| Crystal | Space group | System | observed | Method | Remark | Result |
|---|---|---|---|---|---|---|
| Zn7S4Te3 | R3m | neutral vacant Zn site (site 3 of 7), 42-atom host supercell | - | LDA | doubtful | net spin moment of the cell 0.004 μB |
| TiW2Al5 | P4/mmm | - | - | r²SCAN | - | density of states within about 0.4 eV of the Fermi level 0.562 states/eV per atom |
| Bi5SbSe2Te7 | Cm | sheet, 2L | - | LDA | - | ionization energy 5.13 eV |
| Cs3CdH5 | I4/mcm | Cu at the Cd position, on 1 of 4 sublattice sites | - | PBEsol | doubtful: the moment doesn't fit the electron count, so bands are partly filled on this k-mesh | net spin moment of the cell 0.889 μB; largest spin moment on one atom 0.280 μB |
| rocksalt zirconium(IV) carbide | - | Ca at the Zr position, on 1 of 16 sublattice sites | - | PBEsol | - | density of states within about 0.4 eV of the Fermi level 0.240 states/eV per atom |
| Zr3Pd4Sb4 | I-42m | neutral Zr vacancy (site 2 of 2), 33-atom cell, from the pure elements | - | HSE06 | doubtful: it includes the strain energy of another functional's geometry | formation energy 4.33 eV |
| WMo4S4Se6 | - | Sb at the Se position (site 1 of 6) in a sheet, on 1 of 12 sublattice sites | - | LDA | doubtful | net spin moment of the cell 0.376 μB; largest spin moment on one atom 0.071 μB |
| Au3SbBi2 | - | (100) film, film thickness ca. 14 Å, Miller–Bravais indices {11-20} in the hexagonal parent, Sn substitution at the outermost Bi positions | - | r²SCAN | - | work function 4.29 eV |
| Al4HfZr2C6(10-11) surface | R-3m | film 8.6 angstroms in thickness | - | HSE06 | - | density of states within about 0.2 eV of the Fermi level 0.204 states/eV per atom |
| FeCo2Ni4 | R3m | Li substituting for Ni (next to 3 Co and 9 Ni), 6.25% Li | - | r2SCAN+rVV10 | - | density of states within about 0.4 eV of the Fermi level 0.905 states/eV per atom; spin polarisation near the Fermi level -69.72 %; net spin moment of the cell 36.37 μB; largest spin moment on one atom 2.889 μB |
| hcp cobalt metal | P6_3/mmc | - | ordered moment = 1.72 μB (for Co, 0 K, neutron diffraction) | LDA | - | density of states within about 0.4 eV of the Fermi level 1.189 states/eV per atom; spin polarisation near the Fermi level -29.61 %; largest spin moment on one atom 1.546 μB |
| Rb2AgNbS4(010) surface | Fddd | film 6.8 angstroms in thickness | - | HISS+SOC | - | ionization energy 5.71 eV |
| Hf2Ru6C(111) surface | Fm-3m | film 18.3 angstroms in thickness | - | r²SCAN | - | surface energy 2.72 J/m² |
| LaYAgCu(110) surface | P4mm | film 5.0 angstroms in thickness | - | r²SCAN | - | mean distance to the nearest neighbour 2.807 Å; distance between the film's outermost nuclei 2.897 Å; shortest distance between two atoms 2.722 Å |
| Zr4CN3(11-20) surface | P-3m1 | film 6.4 angstroms in thickness | - | HSE06 | - | calculated band gap 0.00 eV |
| Sc8C2N3(110) surface | C2/m | film 16.6 angstroms in thickness | - | PBEsol | - | surface energy 1.68 J/m² |
| InAlAsSb | Pmn21 | neutral In vacancy, 32-atom cell | - | r²SCAN | doubtful | net spin moment of the cell 0.380 μB; largest spin moment on one atom 0.260 μB |
| WIr2Ga | P4/mmm | (110) surface, 10.0 Å film | - | r2SCAN+SOC | - | calculated band gap 0.00 eV |
| TiAg4(100) surface | I4/m | film 9.6 angstroms in thickness | - | r²SCAN | - | work function 4.38 eV |
| In5NP3As | Cm | - | - | r²SCAN | - | formation energy -0.24 eV per atom |
| Dion–Jacobson layered perovskite CsSr2Nb3O10 | - | neutral vacant O site (5-fold site), 32-atom host supercell | - | LDA | doubtful | net spin moment of the cell 0.346 μB; largest spin moment on one atom 0.059 μB |
| V4Cr5 | I4/mmm | - | - | mBEEF | doubtful: it includes the strain energy of another functional's geometry | formation energy 0.09 eV per atom |
| Sn2PtSe2S4 | Cm | - | - | r2SCAN+D3(BJ) | - | electron effective mass 0.41 electron masses |
| CaGaI3 | C2/m | neutral vacant Ca site, supercell size: 30 atoms, reference: pure elements | - | r²SCAN | - | formation energy 4.85 eV |
| Ti6CoCu | I4/mmm | - | - | r²SCAN | - | formation energy -0.09 eV per atom |
| VB3 | R-3m | (11-20) surface, 4.4 Å film | - | HSE06 | - | calculated band gap 0.00 eV |
| YAsS | Pnma | - | - | HSE06 | - | calculated widest gap near the Fermi level 0.287 eV; calculated gap between filled and empty levels 0.287 eV |
| Np2NSb | R-3m | - | - | PBEsol | - | lowest optical phonon at the zone centre (negative if imaginary) 67.59 cm⁻¹ |
| Cs2LaAgI6 | - | (10-10) film, ≈7 Å thick, I → Cl substitution at the outermost I sites | - | r²SCAN | - | ionization energy 5.32 eV |
| FrMnBr3(10-10) surface | P6_3/mmc | film 6.6 angstroms in thickness | - | PBEsol | not the ground state | electron affinity 3.34 eV |
| TaIrAl2 | P4/mmm | - | - | WC | - | density of states within about 0.4 eV of the Fermi level 0.269 states/eV per atom |
| D022 VPd3 | I4/mmm | Ta substituting for V, 1 in 8 | - | HSEsol | doubtful: the cell isn't fully relaxed | density of states within about 0.4 eV of the Fermi level 0.448 states/eV per atom; spin polarisation near the Fermi level 1.44 %; net spin moment of the cell 15.27 μB; largest spin moment on one atom 2.170 μB |